DFT results

Ba2SrRuSe6 [I4/m] by r2SCAN -> volume 29.0 Å³/atom
Ge2Rh2Ti [I4/mmm], (001) plane strained biaxially by +2% by r2SCAN -> lowest optical phonon at the zone centre (negative if imaginary) 51.17 cm⁻¹
RuAsTe [P21/c] by r2SCAN -> calculated smallest direct gap 0.721 eV
C2GePb2Si [P3m1] by PBEsol -> formation energy 0.79 eV/atom
Br5Cs2ITh [Cm] by LC-ωPBE -> calculated band gap 9.94 eV
LuO6SbSn [P312] by r2SCAN -> volume 12.7 Å³/atom
Fe4Nb5Pd2Ti [I4/mmm] by HSE06 -> density of states within about 0.4 eV of the Fermi level 0.493 states/eV per atom
SbAs3O4F4 [P1] by WC -> hole mass (harmonic mean over directions) 1.718 m_e
AuCaSbSr [I-4m2] by N12-SX -> calculated band gap 0.60 eV
AsInO4 [Cmmm] by LDA (remark: doubtful: the gap is so narrow that the bands may be crossed or inverted) -> calculated band gap 0.07 eV
Mg10GdY [C2/m] by r2SCAN -> bulk modulus 40 GPa
Br4LiNi [I-4] by SCAN+rVV10 (remark: not the ground state; doubtful: it relaxed to a cell whose proportions differ from the given one's by over 8%) -> volume 28.2 Å³/atom
Ag3F2Se [Immm] by HSE06 -> calculated band gap 0.00 eV
Sr3VPO8 [R3m], at 2.5 GPa by PBE0 -> volume 13.1 Å³/atom
V2B [I4/mcm] by LDA -> volume 10.1 Å³/atom
Nb2MoIn9 [Fmmm] by PET-OMat-S (machine-learned potential) -> bulk modulus 83 GPa